Calculations on a C atom (in C5H9O2; bonded to 3 H and C; one of 3 alike) of reacted tBuCOOH (split into C5H9O2 (on Si) and H (on O)) on dried amorphous SiO2 surface with strained, exposed Si and a free OH density of 1.4 nm⁻² (coverage 0.69 per nm²) with r2SCAN ΔSCF on r2SCAN+rVV10 geometries (remark: not checked against measurements; one small patch, and a learned potential made the glass; the surface is metastable, as it has a lower form; other products may be lower) yield a core-level C 1s binding-energy shift (relative to C bonded to 3 H and C in gaseous tBuCOOH, a mean over 3 such atoms) of 0.11 eV, an initial-state part of the C 1s shift (relative to C bonded to 3 H and C in gaseous tBuCOOH, a mean over 3 such atoms) of 0.63 eV and a final-state (screening) part of the C 1s shift (relative to C bonded to 3 H and C in gaseous tBuCOOH, a mean over 3 such atoms) of -0.52 eV.
Calculations on Mo_1 on clean GaAs(110) (including any reaction with the surface) with HSE06+D3(BJ)//r2SCAN+rVV10 (remark: the same calculation in r2SCAN+rVV10 missed its lab check; may include a change of the surface itself; an atom lies within the surface; it reacts with the surface, and a lower structure may well be missing) yield an adatom adsorption energy vs. free atom, sign chosen so that positive means bound of 3.18 eV.
With r2SCAN+rVV10, we obtain for polar orthorhombic (Pca21) ZrO2 with Ti on 12.5% of the cation sites ((111) film at 0% biaxial strain, one quasi-random Zr28Ti4O64 cell, uniform polarization reversal with oxygen crossing the cation planes, through Pbcm) (remark: this method missed its lab check; real films switch at far lower fields) an intrinsic Ec from the steepest slope of the path (forward) of 11.7 MV/cm and a backward-switching intrinsic Ec, from the steepest gradient of the energy–polarization path of 12.0 MV/cm.
Calculations on the band of the rock of CH3 bonded to C (mixed with the C-C stretch of CH bonded to two C and Pt; the lower in wavenumber of 2 such; one mode per cell) at the reacting site after the step Pt(MeCp)Me3 → Pt(MeCp)Me2* + Me* on O/Ru(0001) at θ = 1/4 ML, hcp hollow sites, (2×2) (1.0 nm² cell) with PBEsol (remark: not checked against measurements; the product may have lower forms) yield a surface-normal component of the infrared intensity per cell of 0.0 km/mol.
Calculations on Mo-O bond breaking by H3PO4(aq) in MoO3 modeled as a MoO2(OH)-OMoO2OH cluster (2 further explicit waters, etchant at 1 mol/L, a path on which the metal first binds the new group) with ωB97M-V/C-PCM//B3LYP-D4 (remark: this method missed its lab check; includes the metal's uptake of water; the metal may hold too few waters; forms with a further bridge, which can be much lower, were left out) yield a free energy of the pre-reaction complex with respect to the isolated reactants at 25 °C of -9.6 kJ mol⁻¹, a Gibbs free energy of the first transition state (Mo-O bond formation and H transfer) relative to the separated reactants at 25 °C of 6.1 kJ mol⁻¹, a ΔG of the first intermediate (bond unbroken, new non-aqua ligand on the metal) vs. separated reactants at 25 °C of -42.6 kJ mol⁻¹, a TS2 free energy referenced to the free reactants (H-transfer step, T = 25 °C) of -7.6 kJ mol⁻¹, a ΔG of the second intermediate vs. separated reactants (bond intact, new ligand other than H2O on the metal, 25 °C) of -14.5 kJ mol⁻¹ and a relative Gibbs energy of TS3 (Mo-O scission, 25 °C, separated reactants = 0) of 13.6 kJ mol⁻¹.
Calculations on the reaction I* + H* → HI(g) (recombinative desorption) at two bonded surface atoms (Ge-I and Sn-H) on otherwise H-saturated Ge(110) (1.36 nm² cell) with HSE06-D3(BJ)//r2SCAN+rVV10 with a CCSD(T) cluster correction (remark: not checked against measurements) yield a reaction energy ΔEr to the isolated products of 2.01 eV, a reaction energy to the adsorbed products, before desorption of 1.57 eV and an energy needed to release the adsorbed product into the gas phase of 0.45 eV.
With CCSD(T)//ωB97X-D3(BJ), we obtain for the reaction Ta(SiH3)F4(g) + e⁻ → TaF4(g) + SiH3⁺(g) + 2e⁻ (remark: not checked against measurements) a thermochemical reaction threshold ΔE(0 K) of 10.41 eV.
With HSE06, we obtain for a F(O) center in tetragonal zirconium orthosilicate in I4_1/amd (charge 0, spin 1/2, about Cs symmetry, nucleus: Zr with 7 O at 2.06 to 2.28 Å and 1 F at 2.28 Å, 3.91 Å from the atom with the most spin) (remark: not checked against measurements; this charge is never the stable one) a CQ(⁹¹Zr) of -36.1 MHz and a η_EFG of 0.06.
Calculations on Ge-O bond breaking in the cluster Ge(GeH3)3-OGeH3, modelling the native oxide of germanium, by HF in aqueous solution (3 further explicit waters, etchant at 1 mol/L, associative path) with PBE0-D3(BJ)/SMD//B3LYP-D4 (remark: this method missed its lab check; rough, as its top isn't a saddle) yield an overall free-energy barrier ΔG‡ (25 °C, largest climb from the reactants or any earlier minimum) of 73.1 kJ mol⁻¹ and a lg(k/s⁻¹) per bond from Eyring theory at 25 °C and c(etchant) = 1 mol/L of 0.0.
Calculations on F_ad on ScSi(010) (Sc termination) (axes c < a < b, the most weakly bound atom of an adsorbed layer of 5.2 F atoms/nm² (3 per cell), with the others left on the surface, most stable site) with rev-vdW-DF2 yield a ν_min(F) (lowest of 3 modes, fixed host) of 44 cm⁻¹, a F vibrational frequency (second highest of three modes, frozen lattice) of 69 cm⁻¹ and a F vibrational frequency (highest of three modes, frozen lattice) of 535 cm⁻¹.
Calculations on CaCu9Cd2 in P4/mbm (r2SCAN structure) with LAK + Boltzmann transport with a constant relaxation time (remark: the same calculation in r2SCAN missed its lab check on Hall coefficients for a constant mean free path) yield a normal Hall coefficient at 295 K (low field along a, negative for n-type conduction) of -1.33 ×10⁻¹⁰ m³/C, a low-field ordinary RH (295 K, H ∥ c) of -2.23 ×10⁻¹⁰ m³/C and a direction-averaged ordinary low-field Hall coefficient RH at 295 K (negative for electrons) of -1.63 ×10⁻¹⁰ m³/C.
With rev-vdW-DF2 on r2SCAN+rVV10 geometries, we obtain for an isolated Ta adatom on free-standing 1H-phase monolayer MoS2 with one S vacancy in the top surface, strained biaxially by +2% (tensile) (remark: the same calculation in r2SCAN+rVV10 missed its lab check) a binding energy at the most stable site, relative to the free atom (positive = bound) of 6.47 eV, a relative energy of the permeation transition state (reference: isolated atom) of -3.60 eV, a relative energy of the deepest site (zero: adatom on pristine sheet) of -2.98 eV and a transition-state energy of through-layer migration, adatom on the pristine layer as reference of -0.10 eV.
Calculations on t-phase ZrO2 (P42/nmc) doped with 6.25% Al (cation-site basis) and 3.12% H (anion-site basis) (stress-free, one quasi-random Zr30Al2O62H2 cell) with HSE06 (remark: not checked against measurements; the tetragonal cell is distorted, and is tetragonal only on average) yield an average ion-clamped dielectric constant ε∞ of 4.62.
Calculations on an O atom (bonded to 1 In and 2 Ga; 2.67 Å from the defect) (the lower in coupling of 2 such) at interstitial H (charge +1; as a hydroxyl; nearest metals Ga at 2.4 Å, Ga at 2.5 Å, In at 2.5 Å, Ga at 2.7 Å and Ga at 3.3 Å) in amorphous oxide of In and Ga in the atomic ratio 1:5 with r2SCAN (remark: such values missed their lab check; a learned potential made the glass) yield a ¹⁷O C_Q of 5.99 MHz and a quadrupolar asymmetry of 0.57.
Calculations on the reaction Ge-Se + H2O → Ge-OH + H-Se of one molecule with one Ge-Se bond in GeSe in the amorphous state (at one 2.4 Å bond picked for a low product, with the attacked Ge bonded to 4 Se, and the leaving Se to 2 Ge at an angle of 94° to the bond, at the transition state) with r2SCAN+rVV10 (remark: a learned potential made the glass; a higher saddle may lie on the way) yield a Bader charge on Ge at the site of attack of 1.17 e, a net atomic charge of the leaving Se from Bader analysis of -0.60 e, a Bader charge of the oxygen from the molecule of -1.26 e and a Bader effective charge of the H atom that undergoes transfer of 0.60 e.
Calculations on the reaction Al(CH3)2Cl* → Al(CH3)Cl* + CH3* on Al/Ni-terminated NiAl(110) precovered with 2.4 dmap per nm² (1.64 nm² cell, dmap: 1-dimethylamino-2-propoxide) with harmonic transition-state theory on RPBE//rev-vdW-DF2 (remark: the layer has a lower arrangement that the search missed; the barrier may be too high, as the path starts above the reactants' lowest state; the layer rearranges into a higher form than its reference, and a lower one may exist; any barrier to entering the layer is left out; may be too fast, as any rise to the separated fragments isn't counted) yield a base-10 logarithm of the reaction probability per incident gas molecule at 300 °C, if not blocked by the layer of -12.2.